Simulation summary

Formula & Space group & System & Theory & Mean surface energy [J/m²] & Mean tensile surface stress averaged over directions [N/m] \\
\hline
potassium manganese sulfide K₂Mn₃S₄ & P2/c & (100) face, terminated by half a layer of K over 2 S & r2SCAN & 0.32 & -0.3 \\
intermetallic Sr₃GaAlSn₂ & Imm2 & (011) face, terminated by Sr over Sr, Sn and Ga and, on the other side, terminated by Sr over Sn and Al & r2SCAN & 0.83 & 0.3 \\
Cu₂Cr₃GeS₈ & R3̄m & (0001) face, terminated by Ge over Cu and, on the other side, terminated by Cu over 3 S & r2SCAN & 0.66 & 0.0 \\
Mg3Ir & P63cm & (10-11) surface, ending in half a plane of Ir over MgIr and, on the other side, ending in half a plane of Ir over 2 Mg & r2SCAN & 1.32 & 0.7 \\
SrCaCuGeSi₂ & Fmmm & (010) face, terminated by 0.5 Sr (out of SrCa) over CuGeSi₂ and, on the other side, terminated by Sr₀.₅Ca (out of SrCa) over CuGeSi₂ & r2SCAN & 1.17 & 0.3 \\
mercury phosphide HgP₂ & Pna2₁ & (010) face, terminated by Hg over P and, on the other side, terminated by P over P & r2SCAN & 0.63 & 0.8 \\
Cu₃SiO₄ & I4̄2m & (114) face, terminated by half a layer of Cu over CuSiO and, on the other side, terminated by half a layer of Cu over 2 O & r2SCAN & 0.84 & 0.4 \\
cobalt platinum sulfide Co₅PtS₈ & F4̄3m & (111) face, terminated by half a layer of Co over Pt and, on the other side, terminated by half a layer of Co over Co and 3 S & r2SCAN & 1.08 & -0.1 \\